Calculated properties

- MnFeO2(OH)2 in Fdd2, #43: r2SCAN maximum local magnetic moment 3.78 Bohr magnetons, saturation magnetisation μ_0M_s 0.00 T
- La2Ru2Cl in P-6m2, #187: r²SCAN+rVV10 (remark: the magnetic order is undecided) maximum local magnetic moment 0.64 Bohr magnetons, saturation magnetisation μ_0M_s 0.12 T, modulus of the electron spin polarization P(E_F) 3 %, ferromagnetic stabilization energy relative to the lowest competing magnetic order 1 meV per magnetic atom
- ScCo4Pd in F-43m, #216: r2SCAN maximum local magnetic moment 1.91 Bohr magnetons, saturation magnetisation μ_0M_s 1.00 T, modulus of the electron spin polarization P(E_F) 75 %, ferromagnetic stabilization energy relative to the lowest competing magnetic order 133 meV per magnetic atom
- NaMnAlAs2 in I-4m2, #119: r2SCAN maximum local magnetic moment 3.85 Bohr magnetons, saturation magnetisation μ_0M_s 0.00 T, ferromagnetic stabilization energy relative to the lowest competing magnetic order -262.8 meV per magnetic atom
- double perovskite La2CuRuO6: r2SCAN maximum local magnetic moment 1.12 Bohr magnetons, saturation magnetisation μ_0M_s 0.00 T, modulus of the electron spin polarization P(E_F) 0.0 %, ferromagnetic stabilization energy relative to the lowest competing magnetic order -51.9 meV per magnetic atom
- NaMnF4 in I41md, #109: r2SCAN maximum local magnetic moment 3.22 Bohr magnetons, saturation magnetisation μ_0M_s 0.60 T, ferromagnetic stabilization energy relative to the lowest competing magnetic order 3 meV per magnetic atom [experiment: NaMnF4 (P21/c): ordered moment = 3.52 μB (for Mn, neutron diffraction)]
- RbFe2OF5 in Imma, #74: r²SCAN+U maximum local magnetic moment 4.06 Bohr magnetons, saturation magnetisation μ_0M_s 0.00 T, ferromagnetic stabilization energy relative to the lowest competing magnetic order -131 meV per magnetic atom
- TaReCo in Imma, #74: PBE maximum local magnetic moment 0.83 Bohr magnetons, saturation magnetisation μ_0M_s 0.00 T, modulus of the electron spin polarization P(E_F) 0.0 %, ferromagnetic stabilization energy relative to the lowest competing magnetic order -20 meV per magnetic atom
- NiMo2O6 in P42/mnm: r2SCAN maximum local magnetic moment 1.53 Bohr magnetons, saturation magnetisation μ_0M_s 0.24 T, ferromagnetic stabilization energy relative to the lowest competing magnetic order 1 meV per magnetic atom
- MnNb2S4 in Pnnm: r²SCAN+rVV10 maximum local magnetic moment 4.10 Bohr magnetons, saturation magnetisation μ_0M_s 0.00 T, ferromagnetic stabilization energy relative to the lowest competing magnetic order -77.4 meV per magnetic atom
- LaMnNiGe2 in I-4m2, #119: r2SCAN maximum local magnetic moment 3.65 Bohr magnetons, saturation magnetisation μ_0M_s 0.52 T, modulus of the electron spin polarization P(E_F) 12 %, ferromagnetic stabilization energy relative to the lowest competing magnetic order 67 meV per magnetic atom
- B2 TiC: PBE maximum local magnetic moment 0.27 Bohr magnetons, saturation magnetisation μ_0M_s 0.23 T, modulus of the electron spin polarization P(E_F) 1 %, ferromagnetic stabilization energy relative to the lowest competing magnetic order 5 meV per magnetic atom
- NiCr2Te4 in C2/m, #12: PBE maximum local magnetic moment 2.94 Bohr magnetons, saturation magnetisation μ_0M_s 0.00 T, modulus of the electron spin polarization P(E_F) 0.0 %, ferromagnetic stabilization energy relative to the lowest competing magnetic order -13 meV per magnetic atom
- GdMgAg in P-62m, #189: PBE maximum local magnetic moment 7.05 Bohr magnetons, saturation magnetisation μ_0M_s 0.00 T, modulus of the electron spin polarization P(E_F) 0.0 %, ferromagnetic stabilization energy relative to the lowest competing magnetic order -9 meV per magnetic atom
- FeRuO4 in P2/c: r2SCAN maximum local magnetic moment 3.65 Bohr magnetons, saturation magnetisation μ_0M_s 0.38 T, modulus of the electron spin polarization P(E_F) 17 %, ferromagnetic stabilization energy relative to the lowest competing magnetic order 20 meV per magnetic atom
- Ag2MnCl4 in P-42m, #111: r²SCAN+U+rVV10 maximum local magnetic moment 4.34 Bohr magnetons, saturation magnetisation μ_0M_s 0.00 T, ferromagnetic stabilization energy relative to the lowest competing magnetic order -1 meV per magnetic atom
- Sr2FeRhO6 in C2/m: r²SCAN+U maximum local magnetic moment 3.91 Bohr magnetons, saturation magnetisation μ_0M_s 0.68 T, modulus of the electron spin polarization P(E_F) 100 %, ferromagnetic stabilization energy relative to the lowest competing magnetic order 58 meV per magnetic atom
- Cr2S2ICl in Pmm2, #25: r²SCAN+rVV10 (remark: the magnetic order is undecided) maximum local magnetic moment 2.80 Bohr magnetons, saturation magnetisation μ_0M_s 0.51 T, ferromagnetic stabilization energy relative to the lowest competing magnetic order 0.0 meV per magnetic atom
- Sr2MgOsO6 in I4/m, #87: r2SCAN maximum local magnetic moment 0.90 Bohr magnetons, saturation magnetisation μ_0M_s 0.19 T, ferromagnetic stabilization energy relative to the lowest competing magnetic order 32 meV per magnetic atom
- U3AsN4 in P4/mmm, #123: r2SCAN maximum local magnetic moment 1.02 Bohr magnetons, saturation magnetisation μ_0M_s 0.28 T, modulus of the electron spin polarization P(E_F) 100 %, ferromagnetic stabilization energy relative to the lowest competing magnetic order 13 meV per magnetic atom
- K3CuO4 in Immm, #71: r2SCAN (remark: the magnetic order is undecided) maximum local magnetic moment 0.44 Bohr magnetons, saturation magnetisation μ_0M_s 0.17 T, ferromagnetic stabilization energy relative to the lowest competing magnetic order 1 meV per magnetic atom
- elpasolite-type Cs2KAgF6: PBE maximum local magnetic moment 0.88 Bohr magnetons, saturation magnetisation μ_0M_s 0.00 T, ferromagnetic stabilization energy relative to the lowest competing magnetic order -4 meV per magnetic atom
- La2AuI2 in R-3m, #166: r²SCAN+D3 maximum local magnetic moment 0.11 Bohr magnetons, saturation magnetisation μ_0M_s 0.05 T, modulus of the electron spin polarization P(E_F) 33 %, ferromagnetic stabilization energy relative to the lowest competing magnetic order 11 meV per magnetic atom
- Pb5Fe2O7Cl2 in I4/mmm: r²SCAN+U+rVV10 maximum local magnetic moment 3.79 Bohr magnetons, saturation magnetisation μ_0M_s 0.00 T, ferromagnetic stabilization energy relative to the lowest competing magnetic order -276 meV per magnetic atom